Calculated properties

crystal & case & theory & remark & result \\
\hline
amorphous Ga-Zn oxide (Ga:Zn = 1:5) & 12 non-hydroxyl O atoms (those within 4 Å of the defect) at interstitial H (charge +1; as a hydroxyl; nearest metals Zn at 2.6 Å, Zn at 2.7 Å, Zn at 2.8 Å, Zn at 3.0 Å and Zn at 3.0 Å) & r2SCAN & not checked against measurements; a learned potential made the glass; includes a lasting rearrangement of the glass; without the cell's charged background, about 0.2 eV higher per unit of positive charge & mean initial-state O 1s core-level shift (CLS) in binding energy vs. the same atoms without the defect -0.06 eV \\
amorphous-phase InGaZnO₄ & 12 O atoms (those within 4 Å of the defect) at an O vacancy (charge 0; the missing O was bonded to 3 In and 1 Zn; nearest metals Zn at 1.6 Å, In at 2.0 Å, In at 2.3 Å, In at 2.5 Å and Zn at 3.0 Å) & r2SCAN & not checked against measurements; a learned potential made the glass & mean initial-state O 1s core-level shift (CLS) in binding energy vs. the same atoms without the defect 0.06 eV \\
monoclinic HfO₂(001) sandwiched between TaC(001) electrodes & model's 3 O atoms bonded to two Hf in the monoclinic HfO2(001) in a stack & PBEsol on r²SCAN geometries & atoms' shifts narrowly missed their lab check; one small model of the interface; the shift's zero is unsure by a few tenths of an eV & mean initial-state O 1s chemical shift referenced to the average binding energy in monoclinic HfO₂(001) between 3 and 5.5 Å from the metal -0.67 eV; lowest initial-state O 1s XPS chemical shift, referenced to the average peak position in monoclinic HfO₂(001) between 3 and 5.5 Å from the metal -0.76 eV; initial-state shift of the oxygen 1s binding energy (highest value, relative to the mean in monoclinic HfO₂(001) at 3–5.5 Å from the metal) -0.56 eV \\
amorphous indium gallium zinc oxide with an atomic ratio of In:Ga:Zn = 1:3:2 & 12 O atoms (those within 4 Å of the defect) at interstitial H (charge -1; as H on metal; nearest metals Zn at 1.8 Å, In at 1.8 Å, Ga at 2.6 Å, Zn at 2.9 Å and Zn at 3.0 Å) & r2SCAN & not checked against measurements; a learned potential made the glass; usually not the lowest form at this charge; without the cell's charged background, about 0.2 eV higher per unit of positive charge & mean initial-state O 1s core-level shift (CLS) in binding energy vs. the same atoms without the defect -0.15 eV \\
In-Ga-O in the amorphous phase (In:Ga at. ratio 3:1) & 11 non-hydroxyl O atoms (those within 4 Å of the defect) at interstitial H (charge +1; as a hydroxyl; nearest metals Ga at 2.4 Å, In at 2.5 Å, Ga at 2.5 Å, In at 2.6 Å and In at 3.3 Å) & r2SCAN & not checked against measurements; a learned potential made the glass; without the cell's charged background, about 0.2 eV higher per unit of positive charge & mean initial-state O 1s core-level shift (CLS) in binding energy vs. the same atoms without the defect 0.09 eV \\
amorphous Ga-Zn oxide (Ga:Zn = 2:1) & 14 non-hydroxyl O atoms (those within 4 Å of the defect) at interstitial H (charge +1; as a hydroxyl; nearest metals Zn at 2.3 Å, Ga at 2.4 Å, Zn at 2.6 Å, Zn at 2.8 Å and Ga at 3.1 Å) & r2SCAN & not checked against measurements; a learned potential made the glass; without the cell's charged background, about 0.2 eV higher per unit of positive charge & mean initial-state O 1s core-level shift (CLS) in binding energy vs. the same atoms without the defect 0.17 eV \\
amorphous indium gallium zinc oxide with an atomic ratio of In:Ga:Zn = 3:1:2 & 13 O atoms (those within 4 Å of the defect) at an O vacancy holding one H (charge +1; as H on metal; the missing O was bonded to 3 In and 1 Zn; nearest metals Zn at 1.7 Å, In at 2.2 Å, In at 2.5 Å, In at 2.6 Å and In at 3.4 Å) & r2SCAN & not checked against measurements; a learned potential made the glass; includes a lasting rearrangement of the glass; without the cell's charged background, about 0.2 eV higher per unit of positive charge & mean initial-state O 1s core-level shift (CLS) in binding energy vs. the same atoms without the defect 0.07 eV \\
amorphous indium gallium zinc oxide with an atomic ratio of In:Ga:Zn = 1:1:2 & 12 non-hydroxyl O atoms (those within 4 Å of the defect) at interstitial H (charge +1; as a hydroxyl; nearest metals Ga at 2.5 Å, Zn at 2.6 Å, Zn at 2.6 Å, Ga at 2.7 Å and In at 2.7 Å) & r2SCAN & not checked against measurements; a learned potential made the glass; without the cell's charged background, about 0.2 eV higher per unit of positive charge & mean initial-state O 1s core-level shift (CLS) in binding energy vs. the same atoms without the defect 0.11 eV \\